Eu3O6V (Cmc21)
functional: r²SCAN
energy of formation: -3.2 eV/atom